When Pt5 Si1 Y3 in Imma, #74 is calculated with DFT (r2SCAN), the volume is 18.9 Å³/atom.
We ran DFT (r2SCAN) on NaCuZrTe2S in C2/m and found that its volume is 24.5 Å³/atom.
We ran r2SCAN+rVV10 on C15H13N3O5 in P-1 and found that its volume is 9.1 Å³/atom.
We ran r2SCAN+rVV10 on Cl6 K3 La1 in P21/c, #14 and found that its volume is 31.6 Å³/atom.